Computed values

formula; space group; functional; remark; result; experimental value
CuCoF₆; P2₁/c; r²SCAN+U; -; calculated least direct gap 1.76 eV; -
CoS₂O₇; C2; r²SCAN+U; the magnetic order is undecided; "largest atomic moment 2.65 μB; magnetisation 0.26 T; lead of parallel spins over the best other order 0.0 meV per magnetic atom"; -
Te₇SCl₂; P1; DFT-HSE06; -; calculated least direct gap 1.64 eV; -
TlAg₄CuSe₃; Aem2; DFT-r2SCAN; -; "density 8.07 g/cm³; energy above competing phases 23 meV/atom; cohesive energy 2.97 eV/atom"; -
BiB₂AsO₆; P2₁; DFT-HSE06; -; calculated band gap 5.52 eV; -
Li₂CoS₂; I2₁2₁2₁; DFT-r2SCAN; -; volume 17.0 Å³/atom; -
BiF₃ (bismuth trifluoride); Ama2; DFT-PBEsol; -; formation energy -2.40 eV/atom; BiF3 (phase not stated): formation enthalpy = -2.33 eV/atom (298 K)
L12 Mg₃Sn; -; DFT-PBE; -; calculated band gap 0.00 eV; -